crystal, symmetry, case, method, result
Hf2 O6 Pb1 Sr1, #44, "(100) biaxial strain, ε = +0.75%", hybrid DFT (HSE06), lattice constant a 5.758 Å; lattice constant b 8.181 Å; lattice constant c 5.857 Å; density 9.000 g/cm³; mean distance to the nearest neighbour 2.169 Å; shortest distance from O to its first shell of neighbours 2.067 Å
Ba4IrS6, R-3c, -, DFT-PBEsol, density of states within about 0.4 eV of the Fermi level 0.555 states/eV per atom